Computed values

Q: What does r²SCAN give for KScC2O6 [R-3] (remark: without LO-TO splitting)?
A: The maximum zone-center phonon frequency (no LO-TO splitting) is 1427 cm-1.

Task: estimate the PET-MAD-S 1.6+D3(BJ) (machine-learned potential) result for Rb2PdF3Br [Amm2].
Answer: arithmetic mean of the Voigt and Reuss shear moduli 13.05 GPa, E_VRH 33.85 GPa, Poisson's ratio from the Hill-averaged bulk and shear moduli 0.297, polycrystalline P-wave velocity 3.159 km/s, S-wave velocity of the polycrystalline material 1.698 km/s and θD from the mean sound velocity 202.3 K

Task: estimate the PBEsol result for NbNiCuIn [F-43m] (on the lattice of HfNiCuIn).
Answer: magnetization M 0.00 μB/atom

Task: estimate the LDA result for LiCO3 [R-3c].
Answer: formation energy -1.62 eV/atom